{"compound": "NbTaO5", "space_group": "#12", "system": "ε_[010] = -3.6%, uniaxial", "method": "DFT-r2SCAN", "theoretical direct gap Eg,dir [eV]": 2.846}
{"compound": "Zr3GeO8", "space_group": "#123", "system": "4.5 GPa", "method": "B3LYP+D3(BJ)", "remark": "doubtful: the step to a band edge, which was taken from another method's bands, may not hold here", "theoretical direct gap Eg,dir [eV]": 2.123}